According to HSE06+D3, orthorhombic As₂S₃ (arsenious sulfide) (Pmn2₁, no. 31) (window: 150 450) has a strongest Raman line between 150 and 450 cm⁻¹ in HSE06 of 381 cm⁻¹, a scattering efficiency of the strongest Raman line between 150 and 450 cm⁻¹ in HSE06 of 2692.4 10⁻⁹ per cm and steradian, a scattering efficiency of all the Raman lines between 150 and 450 cm⁻¹, longitudinal ones aside, in HSE06 of 6995.8 10⁻⁹ per cm and steradian, a share of the strongest Raman line between 150 and 450 cm⁻¹ in the spectrum's area, in HSE06 of 32 % and a highest vibration at Γ, without the longitudinal shift, in HSE06 of 407 cm⁻¹.